Calculated properties

When polar orthorhombic (Pca21) HfO$_2$ with Y on 6.25% of the cation sites and H on 3.12% of the anion sites (at zero stress, one Hf$_{30}$Y$_2$O$_{62}$H$_2$ SQS realization, spatially uniform switching, roles of polar and spacer layers exchanged) is calculated with HSE06 on r2SCAN+rVV10 geometries (remark: another path to the same state is lower), the theoretical VBM–CBM gap (at the transition state) is 6.28 eV.

We ran HSE06 on r2SCAN+rVV10 geometries on ZnO:Mn (16.7 cat%), layered hexagonal structure with the layers fixed flat (cell and ions relaxed to zero stress, single Zn$_{40}$Mn$_8$O$_{48}$ SQS cell) (remark: this method missed its lab check; a structure has almost no gap, so the k-mesh may be too coarse) and found that its theoretical VBM–CBM gap (counting any defect levels) is 0.90 eV.

We ran PBEsol on wurtzite GaN with Mg on 25% of the cation sites and Ge on 25% of the cation sites (stress-free, one quasi-random Ga24Mg12Ge12N48 cell) (remark: the same calculation in HSE06 missed its lab check) and found that its theoretical VBM–CBM gap (counting any defect levels) is 1.09 eV.

We ran r2SCAN+rVV10 on BeO:Mg (4.17 cat%), layered hexagonal structure with the layers fixed flat (cell and ions relaxed to zero stress, single Be$_{46}$Mg$_2$O$_{48}$ SQS cell) (remark: the same calculation in HSE06 missed its lab check) and found that its theoretical VBM–CBM gap (counting any defect levels) is 6.55 eV.

We ran HSE06 on r2SCAN+rVV10 geometries on wurtzite AlN co-doped with 25% Mg and 25% Zr on the cation sublattice, with the dopants forming complete columns along the c axis (Al$_{24}$Mg$_{12}$Zr$_{12}$N$_{48}$ periodic cell, no epitaxial constraint, relaxed lattice) (remark: this method missed its lab check) and found that its theoretical VBM–CBM gap (counting any defect levels) is 3.67 eV.

We ran HSE06 on r2SCAN+rVV10 geometries on a bilayer of MoSiGeN4 (N-Si-N-Mo-N-Ge-N from the bottom) on WSi2N4 in AbBcBbA BcCaCcB stacking (stacking sequence read from the bottom up, capital letters denote anions, lattice-matched by strain) (remark: not checked against measurements) and found that its theoretical VBM–CBM gap is 1.69 eV.

We ran HSE06 on r2SCAN+rVV10 geometries on monolayer α-In$_2$Se$_3$-type Al$_2$SSe$_2$ whose planes run Se, Al, S, Al, Se from the bottom (polar start, lower cation fourfold and upper cation sixfold coordinated, relaxed) (remark: not checked against measurements) and found that its theoretical VBM–CBM gap is 2.43 eV.

When layered hexagonal (held flat) ZnO with Li on 4.17% of the cation sites and Al on 4.17% of the cation sites (stress-free, one quasi-random Zn44Li2Al2O48 cell) is calculated with r2SCAN (remark: the same calculation in HSE06 missed its lab check), the theoretical VBM–CBM gap (counting any defect levels) is 1.47 eV.

When gallium-doped wurtzite ZnO (4.17% of the cation sites) with 2.08% compensating cation vacancies (cell and ions relaxed to zero stress, single Zn$_{45}$Ga$_2$O$_{48}$ SQS cell) is calculated with HSE06 on r2SCAN+rVV10 geometries (remark: this method missed its lab check), the theoretical VBM–CBM gap (counting any defect levels) is 2.40 eV.

When wurtzite AlN with Sr on 25% of the cation sites and Hf on 25% of the cation sites (stress-free, one quasi-random Al24Sr12Hf12N48 cell, uniform polarization reversal through the layered hexagonal structure) is calculated with HSE06 on r2SCAN+rVV10 geometries, the theoretical VBM–CBM gap (at the transition state) is 2.15 eV.

We ran LDA on an anatase cell of 16 TiO$_2$ units with lutetium replacing 1 of the titanium atoms and 1 H in the interstices (lowest in energy of the configurations tested, no applied stress, space group Pm) (remark: not checked against measurements; 4f levels left out) and found that its theoretical VBM–CBM gap is 2.17 eV.

We ran HSE06 on r2SCAN+rVV10 geometries on an α-In$_2$Se$_3$-type In$_2$S$_3$ bilayer with AbBcA BaCcB stacking and the fourfold-coordinated cations of both layers away from the interface (under +2% biaxial strain, stacking listed bottom to top, anions in uppercase) (remark: not checked against measurements) and found that its theoretical VBM–CBM gap is 1.66 eV.

We ran HSE06 on r2SCAN+rVV10 geometries on cubic rocksalt (B1) AlN with 8.33% iron substitution on the cation sublattice (cell and ions relaxed to zero stress, single Al$_{44}$Fe$_4$N$_{48}$ SQS cell) (remark: this method missed its lab check; a structure wasn't relaxed in its final electronic state; an electronic state is unsure) and found that its theoretical VBM–CBM gap (counting any defect levels) is 1.91 eV.

When zinc blende Al0.75Sc0.25N with compensating vacancies on 2.08% of the cation sites and compensating vacancies on 2.08% of the N sites (stress-free, one quasi-random Al35Sc12N47 cell) is calculated with PBEsol (remark: the same calculation in HSE06 missed its lab check), the theoretical VBM–CBM gap (counting any defect levels) is 0.68 eV.

When strontium and tin co-doped zinc blende GaN, 4.17 at.% Sr and 4.17 at.% Sn on the cation sublattice (cell and ions relaxed to zero stress, single Ga$_{44}$Sr$_2$Sn$_2$N$_{48}$ SQS cell) is calculated with HSE06 on r2SCAN+rVV10 geometries (remark: this method missed its lab check), the theoretical VBM–CBM gap (counting any defect levels) is 2.01 eV.

We ran r2SCAN on tetragonal (P42/nmc) HfO$_2$:Al with Al at a cation-site fraction of 12.5% and compensating V_O at an O-site fraction of 3.12% (film constrained in plane to the (001) net of the polar phase, biaxially strained by -2%, own lowest-energy orientation, alloy modeled by one Hf$_{28}$Al$_4$O$_{62}$ SQS) (remark: not checked against measurements; the tetragonal cell is distorted, and is tetragonal only on average) and found that its theoretical VBM–CBM gap (counting any defect levels) is 4.71 eV.